First-principles data

Q: What does DFT (PBE) give for the La2WO6(11-20) surface in #148 (6.4 Å thin film)?
A: The E_surf is 0.58 J/m².

As measured, SiO2 (phase not stated) has a mean surface energy of 0.287 J/m² (surface free energy in vacuo).
Q: What does PET-MAD-S 1.6 (machine-learned potential) give for the (110) face of SiO2 (silicon(IV) oxide) in #20 (13.1 Å thin film)?
A: The E_surf is 1.83 J/m².